Computed values

## Cu2 Mg2 O5 Zn1 in No. 44
r2SCAN+rVV10 results
V/N: 11.5 Å3/atom

## Pb2ScNbO6 in R-3
DFT-PBEsol results
remark: without LO-TO splitting
highest Γ-point phonon frequency: 785 cm^-1

## Al2 As2 Ga1 Sb1 in No. 119
DFT-PBEsol results
remark: doubtful
static k value: 14.3

## Ag2TeI4 in I4/m
DFT-HSE06 results
frequency of the lowest Γ-point optical mode (negative values denote imaginary frequencies): 31.01 cm^-1

## Ca2 Ir3 Si1 in No. 166
PET-MAD-S 1.6 (machine-learned potential) results
elastic stiffness c44: 57.98 GPa
polycrystalline Poisson's ratio ν (Hill average): 0.292
longitudinal wave velocity of the polycrystalline aggregate: 4.820 km s⁻¹
transverse wave speed c_T in a polycrystalline solid: 2.612 km s⁻¹
Debye temperature from elastic constants: 336.2 K

## Ba2 Co1 Fe1 Mn2 P4 in No. 21, at 9 GPa
DFT-r2SCAN results
unit-cell edge length a: 5.298 angstrom
unit-cell parameter b: 11.80 angstrom
c-axis lattice parameter: 5.299 angstrom
mass density: 6.248 g/cm^3
average distance from each atom to its closest neighbor: 2.377 angstrom
minimum distance from Co to its nearest neighbors: 2.178 angstrom

## ordered TaSnS3.5Se0.5 in No. 156
r2SCAN+D3(BJ) results
frequency of the lowest Γ-point optical mode (negative values denote imaginary frequencies): 17.56 cm^-1

## ordered Mg0.5Zn0.5S0.25Te0.75 in No. 25, +2% uniaxial strain along [100]
DFT-PBEsol results
V/N: 28.1 Å3/atom

## Ta3Ti2W in Cmmm
DFT-HSE06 results
remark: without LO-TO splitting
highest Γ-point phonon frequency: 233 cm^-1

## Au1 Ga6 La1 in No. 123, -2% biaxial strain in the (100) plane
DFT-r2SCAN results
V/N: 19.3 Å3/atom

## Au1 Ca2 Zn3 in No. 166
HSEsol+SOC results
calculated bandgap: 0.00 eV

## Cr6 N2 Pd1 Pt1 in No. 225, +2.25% shear strain between [001] and [110]
SevenNet-l3i5 (machine-learned potential) results
remark: without LO-TO splitting
highest Γ-point phonon frequency: 555 cm^-1